First-principles data

1. polar o-HfO₂ with 12.5% of the cations replaced by Sc and 3.12% of the O sites left vacant as compensation, polar-phase (111) in-plane lattice, ε_∥ = +2%, this phase in its lowest-energy epitaxial orientation, single quasirandom Hf₂₈Sc₄O₆₂ supercell: DFT (LDA) (remark: not checked against measurements) energy difference from the polar Pca2_1 film, E − E_film(Pca2_1) 0.0 meV per formula unit
2. zinc-blende ZnS(110), with one H2S for each top Zn, a third of them split into SH and H, surface Zn atom (bonded to 3 S, and to N of the adsorbate; 2.0 Å below the adsorbate-free surface's top heavy atom) beside reacted aniline (bonded to the surface, from which H2S came loose), coverage 0.82 per nm²: HSE06 ΔSCF on r2SCAN+rVV10 geometries (remark: its lab check passed, but had no case like this; the surface is metastable, as it has a lower form; other products may be lower) E_B(Zn 2p3/2) − E_B(substrate Zn 2p3/2) 0.20 eV
3. rhombohedral LaAlO₃, Hf_Al-Vac_O, ground-state structure at each charge state q: DFT (r2SCAN) (remark: rough, as the host's stress is far from linear; not checked against measurements) relaxation volume in charge state 0 12.3 Å3
4. reaction Co(acac)2* + H* → Co(acac)* + Hacac* on Si-terminated CoSi2(111) precovered with 8.1 H per nm², 1.49 nm² cell, Hacac: acetylacetone (enol), acac: acetylacetonate: optB88-vdW//rev-vdW-DF2 (remark: the same calculation in rev-vdW-DF2 missed its lab check on clean surfaces' barriers; the layer has a lower arrangement that the search missed; the barrier may be too high, as the path starts above the reactants' lowest state; DFT didn't follow the whole path) ΔE‡ from the separately adsorbed reactants 1.32 eV
5. Si2N2O (Cmc21), F on O's site, net spin 1 μB at charge 0 and 0 μB at charge -1, in a metastable form at charge -1: DD-r2SCAN (remark: one charge is never the lowest (negative U)) (0/-1) level relative to the valence band maximum 5.60 eV, (0/-1) level's depth below the conduction band minimum 2.44 eV
6. reaction in water of the OH⁻ anion with the silicon nitride model compound SiF₃-NHSiF₃ to break the Si–N bond, 3 additional explicit water molecules, 1 M etchant, associative mechanism: r2SCAN-D4/SMD//B3LYP-D4 (remark: this method missed its lab check; in ωB97M-V/SMD it lies below a neighboring minimum, so is no barrier from that side) ΔG‡(TS2) with respect to the separated reactants for Si–O bond formation at 25 °C -61.2 kJ/mol
7. W₂N (No. 141), unsupported 1.18-nm-thick nanosheet with (001) faces, made, 18 atomic layers, W planes terminating both faces, slab boundary 0.14 Å above the next N layer, 300 K, current along the in-plane ⟨100⟩ axis of higher conductance: PBEsol on rescaled r2SCAN geometries (remark: not checked against measurements) Sharvin conductance per width G_Sh/W at a Fermi-level offset of -0.2 eV 11.4 G₀/nm, Sharvin conductance per width G_Sh/W at a Fermi-level offset of -0.1 eV 13.0 G₀/nm, Sharvin conductance per width G_Sh/W at a Fermi-level offset of +0.1 eV 12.2 G₀/nm, Sharvin conductance per width G_Sh/W at a Fermi-level offset of +0.2 eV 11.8 G₀/nm
8. 4H-SiC, Sc_Si-Ti_Si, 4H polytype, charge 0, spin 1/2, on the quasi-cubic site of Si and the quasi-cubic site of Si, about C1 symmetry, nucleus: Ti with 4 C at 1.93 to 2.02 Å, part of the defect, 5.13 Å from the atom with the most spin: r2SCAN on HSE06 geometries (remark: transition-metal guests' couplings missed their lab check; in a test radical the isotropic part was over 25% off the all-electron value) ⁴⁷Ti isotropic hyperfine coupling constant -0.22 MHz, axial component of the ⁴⁷Ti hyperfine tensor, (A∥ − a_iso)/2 0.03 MHz
9. clean hexagonal La₂O₃(0001), ordered monolayer of the sulfonic acid C4H10O3S (R-SO3H → RSO3* + H*, R = butyl, H* on a surface anion): rev-vdW-DF2 (remark: this kind of calculation missed its lab check; at one density or more, includes a rearrangement of the surface) coverage Γ of lowest E per molecule (tested at 2.99, 3.74 and 4.99) 3.74 molecules/nm²
10. lone lead adatom on suspended monolayer 1H-MoSe₂ with one oxygen dopant replacing an Se atom of the upper face: r2SCAN+rVV10 (remark: not checked against measurements; assumes that the spin changes freely) activation energy for passing through the sheet from above, starting from the landing site 5.27 eV, energy barrier for penetration through the sheet from below, measured from the landing site 4.91 eV
11. tetragonal (P4mm) BaTiO₃(001) sandwiched between short-circuited Pt(001) electrodes, 17 cation planes thick, ending in BaO, fcc Pt strained to fit the film, abrupt single-domain model, with Ca in place of all the outermost cations at its top interface, polarized away from the top interface, at the interface that the polarization points away from: r2SCAN+rVV10 (remark: not checked against measurements) interlayer spacing between the last cation layer of the film and the first electrode layer 2.65 Å, corrugation of the electrode plane nearest the film 0.33 Å, net charge of the nearer electrode half by Bader partitioning, normalised to interface area -0.06 e/nm², average atoms-in-molecules (AIM) charge q(O) of the film's outermost oxygen -1.15 e, maximum height of the film's O atoms above its outermost cation plane 0.47 Å
12. hydroxylated (1̄11)-oriented monoclinic HfO₂ surface with 2.3 × 10¹⁴ terminal and 2.3 × 10¹⁴ bridging OH per cm², band of the antisymmetric C-H stretch of CH3 bonded to Al (2 modes per cell) at the reacting site after the step O-H* + AlMe3 → O-AlMe2* + CH4, A_cell = 1.3 nm²: rev-vdW-DF2 (remark: such values missed their lab check in r2SCAN+rVV10; the product may have lower forms) intensity-weighted centroid of the harmonic frequencies 2986 cm⁻¹
13. a shorted capacitor of polar (Pca21) Hf0.5Zr0.5O2 (001) between Ta-ended TaN(111) electrodes, 8 cation planes thick, ordered alloy, rock-salt TaN strained to fit the film, abrupt single-domain model, polarization counted from cubic fluorite, with 1/2 O added for each outermost cation at its top interface, at the top electrode: PBEsol on r2SCAN+rVV10 geometries (remark: the same calculation in r2SCAN+rVV10 missed its lab check; an electrode reconstructed; includes any change in the interface's bonding) electron barrier change ΔΦ_n upon polarization switching (away from the electrode minus toward it) -0.39 eV
14. amorphous indium-zinc oxide (1:2 In:Zn), Zn atom (bonded to 4 O at 1.93 to 2.00 Å), undefected host, quenched structure no. 4: LAK on r2SCAN geometries (remark: such values missed their lab check; a learned potential made the glass) ⁶⁷Zn quadrupolar coupling constant C_Q -14.4 MHz
15. Si(100)-(2×1):Cl with one Cl per dimer atom, etch step (*Si)2(*SiCl)SiCl + ClF(g) → (*Si)2SiClF + *SiCl2 (ClF breaking the Si-Si dimer bond), 1.18 nm² slab model: r2SCAN+rVV10 transition-state shift in the cell's outward dipole moment, referenced to the surface before the step -0.08 e Å, transition-state Hirshfeld charge of the reacting fluorine atom -0.10 e, transition-state Hirshfeld charge of the reacting chlorine atom 0.10 e
16. amorphous indium-gallium oxide (3:1 In:Ga), O atom (bonded to 2 In and 1 Ga; 3.73 Å from the defect) at an O vacancy (charge 0; the missing O was bonded to 4 In; nearest metals In at 1.8 Å, In at 2.0 Å, In at 2.4 Å, In at 2.6 Å and In at 3.3 Å): LAK on r2SCAN geometries (remark: such values missed their lab check; a learned potential made the glass; it may ionize in a larger cell) ¹⁷O quadrupole coupling C_Q (eQV_zz/h) 4.91 MHz
17. (101) surface of α-cristobalite SiO₂ with 4.9 Q³ silanols/nm², band of the O-H stretch of hydrogen-bonded OH bonded to Si (one mode per cell) at the reacting site after the step O-H* + HfCp(NMe2)3 → O-Hf(NMe2)3* + CpH, A_cell = 1.6 nm²: rev-vdW-DF2 (remark: not checked against measurements; the product may have lower forms) per-cell infrared absorption intensity for light polarized normal to the surface 730 km/mol
18. diamond-cubic Ge, Bi_Ge-Vac_Ge, at the measured lattice, charge -2, spin 1/2, about Cs symmetry, nucleus: Ge with 4 Ge at 2.45 to 2.48 Å, 4.26 Å from the atom with the most spin, mean of 2 alike: PBEsol on HSE06 geometries (remark: probably depends on the cell's size; sensitive to the k-mesh; the isotropic part lacks core polarization) a_iso(⁷³Ge) -5.16 MHz, b(⁷³Ge) (hyperfine tensor with A∥ = a + 2b) -1.61 MHz
19. (110)-oriented RuAl with a clean surface, etch step CF4(g) → CF3 (on 2 Ru) + F (on 1 Al and 1 Ru) (CF4 breaking its C-F bond), A = 1.00 nm² per surface cell: r2SCAN+rVV10 (remark: r2SCAN+rVV10's magnetism here may be an artefact) fluorine-carbon distance in the transition-state geometry, for the bond that breaks 1.90 Å, lower bound on the imaginary frequency of the transition state 441 cm⁻¹
20. Zr (No. 194), vacancy-mediated Mg diffusion, on the Zr sublattice, in a pair with one Zr vacancy: optB86b-vdW on r2SCAN geometries (remark: the same calculation in r2SCAN missed its lab check on differences between solutes) activation energy for diffusion including vacancy formation, thermal equilibrium vacancies 2.81 eV, activation energy for diffusion with a frozen-in vacancy concentration 0.64 eV
21. borosilicate glass with an atomic ratio B:Si = 4:15 (modeled as Si₃₀B₈O₇₂), reaction Si-O + NH3 → Si-NH2 + H-O of one molecule with one Si-O bond, at one 1.62 Å bond picked for a low transition state, with the attacked Si bonded to 4 O, and the leaving O to 1 B and 1 Si at an angle of 126° to the bond, with the molecule beside it, before it reacts: r2SCAN+rVV10 (remark: the glass is a bond-switching model) leaving-group distance d(Si–O_lg) at the attacked Si 1.62 Å, distance of the molecule's nitrogen atom from the attacked silicon atom 3.84 Å, distance between the N of the molecule and the transferred H 1.02 Å, distance of the transferred hydrogen atom from the leaving oxygen atom 3.90 Å
22. amorphous SiO₂ network averaging 1/6 OH group per Si atom (model stoichiometry Si₃₆O₇₅H₆), reaction Si-O + HBr → Si-Br + H-O of one molecule with one Si-O bond, one bond selected for low E_TS, r = 1.64 Å, CN(attacked Si) = 4 O, CN(leaving O) = 2 Si, θ(Si–O–Si) = 125°: r2SCAN+rVV10 (remark: the glass is a bond-switching model) zero-point contribution to the precursor-state energy (referenced to the gas-phase molecule and pristine glass) 0.04 eV, zero-point energy correction to the reaction energy (relative to the free gas and the empty glass) 0.14 eV
23. amorphous In-Ga oxide (In:Ga = 1:1), O atom (neighbours Ga at 1.99 Å (which has 5 O), In at 2.15 Å (5 O), In at 2.18 Å (6 O), In at 2.45 Å (5 O); 2.8 Å from the defect) at an O vacancy (charge +2; the missing O was bonded to 3 In; nearest metals In at 2.7 Å, In at 2.7 Å, Ga at 2.8 Å, In at 2.9 Å and In at 3.2 Å): r2SCAN with half a core hole (remark: such values missed their lab check; a learned potential made the glass) shift in the O K-edge absorption threshold with respect to the same atom without the defect -0.08 eV, O K-edge NEXAFS centroid shift referenced to the same atom without the defect -0.16 eV
24. amorphous In-Zn oxide (In:Zn = 1:1), O atom (of those within 4 Å) whose 1s level changes most at an O vacancy (charge +2): LAK with a full core hole on r2SCAN geometries (remark: such values missed their lab check; a learned potential made the glass; some sites aren't minima in HSE06; some sites include a lasting rearrangement of the glass) mean O K-edge absorption centroid energy of the 9 O atoms bonded to 2 In and 2 Zn (window 528–548 eV, broadening 1 eV, energy scale calibrated to the measured peak of ZnO) 538.24 eV, 4-site mean of the normalised first moment M_1/M_0 of the O K-edge XAS for absorbers bonded to 3 In (528–548 eV integration window, 1 eV broadening, calibrated against the measured ZnO peak) 538.17 eV, mean O K-edge absorption centroid energy of the 8 O atoms bonded to 3 In and 1 Zn (window 528–548 eV, broadening 1 eV, energy scale calibrated to the measured peak of ZnO) 538.11 eV, mean O K-edge absorption centroid energy of the 6 O atoms bonded to 1 In and 3 Zn (window 528–548 eV, broadening 1 eV, energy scale calibrated to the measured peak of ZnO) 538.51 eV, shift in the O K-edge absorption threshold from that of the same atom with no defect, average of 32 sites -0.24 eV, defect-induced shift of the O K-edge XAS onset for the same atom (lowest of 32 sites) -1.30 eV
25. HfO₂ (polar orthorhombic, No. 29) doped with Sc and W on 12.5% and 6.25% of the cation sites respectively, σ = 0, single SQS configuration, Hf₂₆Sc₄W₂O₆₄: r2SCAN+rVV10 (remark: not checked against measurements) mean optical dielectric constant 4.88
26. perovskite-type SrTiO₃ in which calcium replaces 4 of the strontium atoms in 8 formula units, +2% biaxially strained (111) film modeled by one SQS, P1 space group, pseudocubic axes ordered a ≤ b ≤ c: r2SCAN+rVV10 (remark: not checked against measurements) unit-cell edge length a 3.884 Å, unit-cell edge length b 3.898 Å, c 3.936 Å, V/Z 59.56 Å3
27. anatase-type TiO₂–SnO₂ superlattice with (100) stacking, 3 and 1 cation planes in turn, stress-free, space group Pmma, the ideal anatase cell's axes: DFT (LDA) (remark: not checked against measurements) unit-cell edge length a 3.759 Å, unit-cell edge length b 3.820 Å, c 9.759 Å, V/Z 35.03 Å3
28. Ga₂SSe bilayer of GaSe-type layers in AbbA CbbC stacking, the lower layer Se-Ga-Ga-S and the upper S-Ga-Ga-Se from the bottom, registry given bottom first, anions in caps: HSE06 on r2SCAN+rVV10 geometries (remark: not checked against measurements) valence band maximum with respect to the top-side vacuum level, at 0.14 of the Γ→K distance -6.128 eV, proportion of the valence-band-edge state localised in layer 1 from the bottom 50 %, proportion of the valence-band-edge state localised in layer 2 from the bottom 50 %, M-point conduction-band minimum (CBM) measured from the upper-surface vacuum level -3.467 eV, share of the CBM partial charge density in layer 1 from the bottom 50 %, share of the CBM partial charge density in layer 2 from the bottom 50 %
29. surface reaction HCOOH_ads → CHOH_ads + O_ads on Mo(110) with 1.8 × 10¹⁴ cm⁻² of preadsorbed CH₂CHCHCH₂, lateral cell area: 1.12 nm²: optB88-vdW//rev-vdW-DF2 (remark: the same calculation in rev-vdW-DF2 missed its lab check on clean surfaces' barriers; the layer has a lower arrangement that the search missed; the barrier may be too high, as the path starts above the reactants' lowest state; any barrier to entering the layer is left out) apparent activation energy relative to the gas-phase reactant -1.27 eV
30. Pca2_1 ZrO₂ with 12.5 cat.% Al clustered on adjacent cation sites and compensating V_O on 3.12% of O sites, Zr₂₈Al₄O₆₂ supercell, zero stress: r2SCAN+rVV10 (remark: not checked against measurements) unit-cell edge length a 5.242 Å, cell parameter b 5.011 Å, lattice parameter c 5.048 Å
31. a-In–Ga–Zn–O with cation ratio In:Ga:Zn = 1:1:4, Zn atom (neighbours O at 1.87, 1.88 and 1.96 Å; nearest metal Zn at 2.86 Å; 2.35 Å from the defect) at an O vacancy (charge +2; the missing O was bonded to 1 Ga and 2 Zn; nearest metals Zn at 2.1 Å, Zn at 2.3 Å, Ga at 2.9 Å, Zn at 3.1 Å and Zn at 3.2 Å): DFT (r2SCAN) (remark: such values missed their lab check; a learned potential made the glass) ⁶⁷Zn quadrupolar coupling constant C_Q 49.9 MHz, asymmetry parameter η of the electric field gradient tensor 0.38
32. a-In–Ga–Zn–O with cation ratio In:Ga:Zn = 1:3:6, Zn atom (neighbours O at 1.92, 1.92 and 2.07 Å; H at 1.68 Å; nearest metal Zn at 2.67 Å; 1.68 Å from the defect) at interstitial H (charge -1; as H on metal; nearest metals Zn at 1.7 Å, Zn at 1.7 Å, Zn at 3.1 Å, Zn at 3.1 Å and Zn at 3.3 Å): DFT (r2SCAN) (remark: not checked against measurements; a learned potential made the glass; usually not the lowest form at this charge; without the cell's charged background, about 0.2 eV higher per unit of positive charge; with the core hole its sign may differ) Zn 1s binding energy shift without final-state effects, relative to the Zn average in the defect-free film 0.21 eV, initial-state contribution to the Zn 1s binding energy shift, referenced to the same atom with no defect present -0.05 eV